Computed values

O vacancy in a-InGaZnO4 (quench rate 270 K/ps), 168-atom supercell, sample 1, EF at the CBM, referenced to ½O2 by HISS (remark: a learned potential made the glass; not checked against measurements) → E_f at the most stable site (q = 0) 2.97 eV